DFT results

compound & space group & theory & signed band gap ZPR at fixed lattice parameters [meV] & electron–phonon renormalisation of the band gap at room temperature without thermal expansion [meV] \\
\hline
Br2H2Th & P6_3mc & PBEsol's harmonic phonons & -239 & -445 \\